DFT results

alpha-tungsten carbide, +1.2% uniaxial strain along [1-100] by r²SCAN -> length of lattice vector a 2.936 Å, lattice parameter c 2.833 Å, density 15.50 g/cm3, mean nearest-neighbour distance 2.200 Å, shortest W–X distance (X in the first shell) 2.200 Å, longest W–neighbour distance in the first coordination sphere 2.211 Å; vs experiment: unstrained WC (hexagonal, P-6m2): a = 2.9, c = 2.83 Å, density = 15.8 g/cm³ (X-ray density)